| Compound | Case | Method | Remark | C_Q(⁶⁷Zn) [MHz] |
|---|---|---|---|---|
| amorphous InGaZnO4 cooled from the melt at 3 K/ps | Zn atom (bonded to 5 O; 2.48 Å from the defect) at interstitial H (charge +1; as a hydroxyl; nearest metals Zn at 2.5 Å, Zn at 2.6 Å, In at 2.7 Å, Zn at 2.9 Å and Zn at 3.0 Å) | LAK on r2SCAN geometries | such values missed their lab check; a learned potential made the glass | -13.4 |